First-principles data

With RPBE + Boltzmann transport with electron-phonon scattering, we obtain for fluorite-type PtSn2 (Fm-3m) (remark: the same calculation in r2SCAN missed its lab check on Hall coefficients for a constant mean free path) a low-field Hall coefficient R0 at T = 295 K of 1.99 ×10⁻¹⁰ m³/C and a lattice-scattering-limited Hall mobility at 295 K of 16 cm2/V·s.